Calculated properties

- RbMo3Se3 (space group P63/m): r2SCAN Re εr at 633 nm wavelength 14, dielectric loss factor ε″ at 633 nm wavelength 2.5
- RhIrGe2 (space group Pmn2_1): r2SCAN Re εr at 633 nm wavelength 10, dielectric loss factor ε″ at 633 nm wavelength 17
- Hf2Zr3In3 (space group Immm): r2SCAN Re εr at 633 nm wavelength -0.04, dielectric loss factor ε″ at 633 nm wavelength 21
- V2RuIr5 (space group Amm2): r2SCAN Re εr at 633 nm wavelength 17, dielectric loss factor ε″ at 633 nm wavelength 49